Simulation summary

DFT-r2SCAN predicts that Ti$_2$SiGe$_3$ in Amm2, #38 has a D$_{calc}$ of 6.071 g/cm^3, a mean nearest-neighbour (NN) spacing of 2.722 Å, a cell length a of 4.689 Å, a b lattice parameter of 4.703 Å, a unit-cell parameter c of 8.475 Å and a mean bond length between the Ti site and its 10 nearest neighbours of 2.754 Å. r2SCAN+SOC gives Cs2RbMg3H9 in R-3m (-3% uniaxial strain along [11-20]) an E(ε) − E(0) of 2.253 meV atom⁻¹ and a uniaxial stress (tension positive) of -1.518 GPa. HSE06+D3(BJ) gives Hf$_2$TaSe$_4$Te$_2$ in P3m1, #156 a lowest q = 0 optical phonon frequency ν$_{opt}$ (minus sign if imaginary) of 24.55 1/cm. DFT-HSE06 predicts that CsO (caesium peroxide) in Cmce, #64 (uniaxial ε_[010] = +2.25%, ε$_⊥$ = 0) has a calculated E$_{gap}$ of 3.20 eV.